Calculated properties

compound  system  theory  remark  ΔE_TS vs. neutral site + H2O(g) [eV]
oxygen vacancy (V_O) close to the interface between amorphous Al2O3 and amorphous SiO2  0.9 Å into the amorphous SiO2 from interface 1, total charge 0, reaction: Si-Si + H2O → Si-OH + H-Si  r2SCAN meta-GGA  one path at one site in one model; an end point may not be fully relaxed; more than one step, with one saddle converged; not checked against measurements  1.61